First-principles data

perovskite SrTiO3 with 2 Sr replaced by Na and 2 Ti by Ta in a supercell of 8 formula units, single quasirandom configuration, fully relaxed at zero pressure; HSE06 on r2SCAN+rVV10 geometries (remark: not checked against measurements); total energy relative to the perovskite end members (0.75 SrTiO3 + 0.25 NaTaO3) 48.1 meV per formula unit